Crystal & Case & Functional & Remark & Result \\
\hline
(0001) surface of β-Si$_{3}$N$_{4}$ covered with NH$_{2}$ (6.0 nm⁻²) and NH (6.0 nm⁻²) & reaction N-WF3(NH2)2* + NH3 → N-WF2(NH2)3* + HF (co-reactant's ligand exchange; following N-H* + WF6 → N-WF5* + HF and then N-WF5* + NH3 → N-WF4(NH2)* + HF and then N-WF4(NH2)* + NH3 → N-WF3(NH2)2* + HF; the grafted W is bonded to one N of the surface; one surface proton has also moved), 1.50 nm² cell & r2SCAN+rVV10 & this method missed its lab check on barriers; a higher saddle may lie on the way; other bonds change too & activation energy E$_{a}$ measured from the adsorbed state 1.05 eV; effective barrier with desorption included (largest climb from any state to a later one along the reaction path) 1.90 eV \\
Ge(001)-(2×1) with no spectator adsorbates around the reaction site & reaction F* + H* → HF(g) (recombinative desorption) at the two atoms of one dimer (Ge-F and Ge-H), 2.56 nm² cell & RPBE//r2SCAN+rVV10 & r2SCAN+rVV10 missed its lab check on barriers & activation energy barrier (E$_{a}$) 1.53 eV; reverse barrier from the adsorbed products 0.52 eV \\
Ta(110) surface, no adsorbates or surface termination groups & reaction Et* + H* → C2H6 (ligand's removal by adsorbed hydrogen; following C2H6 → Et* + H*), 1.23 nm² cell & r2SCAN+rVV10 & not checked against measurements & activation energy barrier (E$_{a}$) 1.94 eV; reverse barrier from the adsorbed products 0.38 eV \\
W(110) surface, no adsorbates or surface termination groups & reaction Cu(acac)2 → Cu(acac)* + acac* (dissociative adsorption), 1.13 nm² cell & rev-vdW-DF2//r2SCAN+rVV10 & r2SCAN+rVV10 missed its lab check on barriers; a higher saddle may lie on the way; a lower path may exist; crowded by its periodic images; the saddle covers only a later part of the step & E$_{a}$ from the adsorbed state 0.38 eV; TS energy vs. separated reactants -5.06 eV; overall kinetic barrier (largest cumulative energy climb between any state and a later one) 0.38 eV \\
bare InAs(111)B surface in its (2×2) phase & reaction Zn(C2H5)2(g) → ZnC2H5* + C2H5* (dissociative adsorption) at two atoms of one trimer (bare As and bare As), 1.92 nm² cell & HSE06-D3(BJ)//r2SCAN+rVV10 & r2SCAN+rVV10 missed its lab check on barriers & E$_{a}$ from the adsorbed state 0.80 eV; TS energy vs. separated reactants -0.02 eV; E$_{a}$,rev 1.54 eV; overall kinetic barrier (largest cumulative energy climb between any state and a later one) 0.80 eV \\
α-cristobalite SiO$_{2}$(101) slab with 4.9 single Si–OH groups per square nanometer of surface & reaction Si-O-H* + AlMe3 → Si-O-AlMe2* + CH4 (next cycle's ligand exchange; following O-H* + SiCl4 → O-SiCl3* + HCl and then O-SiCl3* + H2O → O-SiCl2(OH)* + HCl and then O-SiCl2(OH)* + H2O → O-SiCl(OH)2* + HCl and then O-SiCl(OH)2* + H2O → O-Si(OH)3* + HCl; the grafted Si is bonded to one O of the surface), 1.63 nm² cell & rev-vdW-DF2//r2SCAN+rVV10 & r2SCAN+rVV10 missed its lab check on barriers & activation energy E$_{a}$ measured from the adsorbed state 0.48 eV; energy of the transition state with respect to the infinitely separated reactants -0.58 eV; reverse barrier from the adsorbed products 1.55 eV \\
amorphous Si:H at 10 at.% H concentration (cell composition H$_{12}$Si$_{108}$) & reaction Si-H + HCl → Si-Cl + H2 of one molecule with one Si-H bond, at one 1.5 Å bond picked as typical, with the attacked Si bonded to H at 1.50, Si at 2.38, Si at 2.39 and Si at 2.41 Å, and the leaving H to 1 Si & rev-vdW-DF2 on r2SCAN+rVV10 geometries & barely checked against measurements; a learned potential made the glass; probably about 0.2 eV too low, to judge by coupled cluster on molecules & E$_{a}$ (from the molecule's lowest state next to the bond) 0.25 eV \\
clean w-ZnO(10$\bar{1}$0) & etch step *OH + *OH → *O + H2O(g) (H2O forming from OH and a neighbouring OH; once the site has reacted with 2 HF), 1.34 nm² cell & RPBE//r2SCAN+rVV10 & not checked against measurements; the initial surface may have a lower form & activation energy barrier 1.60 eV; reverse barrier from the adsorbed products 1.14 eV \\
clean m-HfO$_{2}$($\bar{1}$11) & reaction SiH3* → SiH2* + H* (further dissociation; following SiH3(NiPr2) → SiH3* + NiPr2*; the grafted Si is bonded to one O of the surface), 1.31 nm² cell & RPBE//r2SCAN+rVV10 & not checked against measurements & reaction barrier 1.04 eV; E$_{a}$,rev 0.08 eV \\
bare surface of noncrystalline Al$_{2}$O$_{3}$ & etch step CH3F(g) → CH3 (on 1 O) + F (on 1 Al), with the surface's O-Al and O-Al formed, and O-Al parted (CH3F breaking its C-F bond), 1.11 nm² cell & RPBE//r2SCAN+rVV10 & not checked against measurements; one patch of a glass that a learned potential made & E$_{a}$ (from the adsorbed state) 1.08 eV; E$_{TS}$ (relative to separated reactants) 0.69 eV; E$_{a}$,rev 2.10 eV \\
AlN(0001)-2x2 (clean, with Al adatoms) & reaction SiH2Cl2(g) → SiH2Cl* + Cl* (dissociative adsorption; SiH2Cl goes to the Al rest atom and Cl to the Al adatom) at an adatom and the nearest rest atom (bare Al and bare Al), 1.00 nm² cell & r2SCAN+rVV10 & this method missed its lab check on barriers; no saddle was found & energy barrier from the path's initial state 0.00 eV \\
amorphous Ta$_{2}$O$_{5}$ surface with an OH density of 4.7 nm⁻² & reaction O-Zr(C5H5)(NMe2)2* + H2O → O-Zr(C5H5)(NMe2)(OH)* + HNMe2 (co-reactant's ligand exchange; following O-H* + ZrCp(NMe2)3 → O-Zr(C5H5)(NMe2)2* + HNMe2; the grafted Zr is bonded to one O of the surface; one surface proton has also moved), 1.27 nm² cell & rev-vdW-DF2//r2SCAN+rVV10 & r2SCAN+rVV10 missed its lab check on barriers; a barrierless path may exist; a lower path may exist; one patch of a glass that a learned potential made; the starting surface has a lower form & E$_{a}$ (relative to an intermediate) 0.65 eV; TS energy vs. separated reactants -0.39 eV \\
amorphous La2Si2O7 & reaction Si-O + HCl → Si-Cl + H-O of one molecule with one Si-O bond, at one 1.69 Å bond picked as typical, with the attacked Si bonded to 4 O, and the leaving O to 2 Si and 1 La at angles of 90° and 135° to the bond & rev-vdW-DF2 on r2SCAN+rVV10 geometries & barely checked against measurements; a learned potential made the glass; other bonds change too; probably about 0.2 eV too low, to judge by coupled cluster on molecules; the search is unsure in glasses with a metal; the highest of 3 saddles; includes the molecule's move from another atom, where it may react more easily; leaves out any barrier to the bond's final parting & E$_{a}$ (from the molecule's lowest state next to the bond) 0.13 eV \\
bare (111) surface of Cu$_{2}$O & etch step *Cu + *OH + HBr(g) → *Cu-Br + H2O(g) (HBr turning OH into H2O; once the site has reacted with 1 HBr), 1.24 nm² cell & HSE06-D3(BJ)//r2SCAN+rVV10 & not checked against measurements; a barrierless path may exist; a higher saddle may lie on the way; the saddle covers only a later part of the step; the surface is metastable, as it has a lower form & E$_{a}$ (from the adsorbed state) 0.22 eV; E$_{TS}$ (relative to separated reactants) -0.77 eV; effective barrier (largest energy rise from an earlier to a later state along the pathway, including desorption) 0.71 eV \\
dimerized silicon (100)-(2×1) with one Si–H bond per dimer atom & reaction Si-H* + Al2Me6 → Si-Al2Me5* + CH4 (ligand exchange on a hydrogen-ended surface), 1.18 nm² cell & rev-vdW-DF2//r2SCAN+rVV10 & not checked against measurements & activation energy E$_{a}$ measured from the adsorbed state 1.56 eV; energy of the transition state with respect to the infinitely separated reactants 1.04 eV; reverse barrier from the adsorbed products 2.10 eV; effective barrier with desorption included (largest climb from any state to a later one along the reaction path) 1.56 eV \\
ZrSiO$_{4}$ with an amorphous structure & reaction Zr-O + NH3 → Zr-NH2 + H-O of one molecule with one Zr-O bond, at one 2.24 Å bond picked as typical, with the attacked Zr bonded to 6 O, and the leaving O to 1 Si and 2 Zr at angles of 106° and 129° to the bond & PBE0-D3(BJ) on r2SCAN+rVV10 geometries & barely checked against measurements; a learned potential made the glass; other bonds change too; probably about 0.2 eV too low, to judge by coupled cluster on molecules; the search is unsure in glasses with a metal; includes the molecule's move from another atom, where it may react more easily; the attacked bond doesn't fully break & E$_{a}$ (from the molecule's lowest state next to the bond) 3.53 eV \\
GaAs(110) with Ga-OH and As-H surface groups, one on each top Ga and As atom & reaction O-H* + ZnEt2 → O-ZnEt* + C2H6 (first ligand exchange), 1.35 nm² cell & HSE06-D3(BJ)//r2SCAN+rVV10 & r2SCAN+rVV10 missed its lab check on barriers & E$_{a}$ from the adsorbed state 0.80 eV; TS energy vs. separated reactants -0.09 eV; reverse barrier from the adsorbed products 1.59 eV; overall reaction barrier, maximum energy rise from any state to a subsequent state, including product desorption 0.80 eV \\
adsorbate-free zinc-blende ZnS(110) surface & etch step *Zn + *SH + HBr(g) → *Zn-Br + H2S(g) (HBr turning SH into H2S; once the site has reacted with 1 HBr), 1.22 nm² cell & rev-vdW-DF2//r2SCAN+rVV10 & not checked against measurements; a higher saddle may lie on the way; a lower path may exist; the barrier may be largely the molecule's release from another site; the saddle may be that of another motion & E$_{a}$ from the adsorbed state 0.86 eV; E$_{TS}$ relative to the separated reactants 0.29 eV; reverse barrier from the adsorbed products 1.42 eV; overall activation energy with desorption included, taken as the largest climb from any state to a later one 0.91 eV \\
diamond(100)-(2×1), with one F on each dimer atom & etch step (*C)2(*CF)CF + HF(g) → (*C)(*CF)CF2 + *CH (HF breaking the C-C back bond), 1.01 nm² cell & HSE06-D3(BJ)//r2SCAN+rVV10 with a ωB97M-V cluster correction & r2SCAN+rVV10 missed its lab check on barriers & E$_{a}$ (from the adsorbed state) 7.44 eV; E$_{TS}$ (relative to separated reactants) 7.38 eV; E$_{a}$,rev 2.47 eV; E$_{a}$,overall (largest value of later-state energy minus earlier-state energy) 7.44 eV \\
silicon oxycarbide (amorphous, 9 at% C, 0 at% H, model formula Si$_{42}$C$_{10}$O$_{64}$) & reaction Si-O + H2S → Si-SH + H-O of one molecule with one Si-O bond, at the bond with the lowest transition state found & PBE0-D3(BJ) on r2SCAN+rVV10 geometries & barely checked against measurements; the glass is a bond-switching model; probably about 0.2 eV too low, to judge by coupled cluster on molecules & E$_{a}$ (from the molecule's lowest state next to the bond) 0.95 eV \\
hexagonal La$_{2}$O$_{3}$(0001) hydroxylated to 10.0 OH/nm² & reaction O-La(iPrCp)2* + H2O → O-La(iPrCp)(OH)* + iPrCpH (co-reactant's ligand exchange; following O-H* + La(iPrCp)3 → O-La(iPrCp)2* + iPrCpH; the grafted La is bonded to one O and two OH of the surface), 1.20 nm² cell & rev-vdW-DF2//r2SCAN+rVV10 & r2SCAN+rVV10 missed its lab check on barriers; the barrier may be largely the molecule's release from another site & E$_{a}$ from the adsorbed state 0.65 eV; TS energy vs. separated reactants -0.04 eV; reverse barrier from the adsorbed products 0.15 eV \\
amorphous-state HfF$_{4}$ & ligand transfer F* + SiBr4 → Br* + SiFBr3, which hands Br to a top Hf atom (originally bonded to 6 F), 1.39 nm² cell & rev-vdW-DF2//r2SCAN+rVV10 & r2SCAN+rVV10 missed its lab check on barriers; one site of one small amorphous model & E$_{a}$ from the adsorbed state 0.68 eV; E$_{TS}$ relative to the separated reactants 0.27 eV; reverse barrier from the adsorbed products 0.74 eV; overall activation energy with desorption included, taken as the largest climb from any state to a later one 0.68 eV \\
Ru(10-10) with 1.1 Cl per nm² on its terrace & etch step *RuCl2 + *Cl → RuCl3(g) (the Ru is an adatom, and takes Cl from the terrace), 0.92 nm² cell & RPBE//r2SCAN+rVV10 & not checked against measurements; its electronic state is in doubt; r2SCAN+rVV10's magnetism here may be an artefact & forward activation energy 0.44 eV; reverse barrier from the adsorbed products -0.02 eV \\
a-Si$_{2}$N$_{2}$O (1.7 NH$_{2}$ nm⁻², 3.4 OH nm⁻², 3.4 NH nm⁻²) & etch step (*N)(*O)2Si(NH2) + H2O(g) → (*N)(*O)Si(NH2)(OH) + *OH (H2O breaking the Si-O back bond), at the Si that starts bonded to O at 1.63, O at 1.64, N at 1.71 and N at 1.72 Å, whose 1.63 Å bond breaks, 1.18 nm² cell & RPBE//r2SCAN+rVV10 & r2SCAN+rVV10 missed its lab check on barriers; a higher saddle may lie on the way; its edge-sharing tetrahedra may be unusually reactive; one patch of a glass that a learned potential made; one site of one small amorphous model; the surface is metastable, as it has a lower form & E$_{a}$ (from the adsorbed state) 1.65 eV; E$_{TS}$ (relative to separated reactants) 1.34 eV; E$_{a}$,rev 0.55 eV \\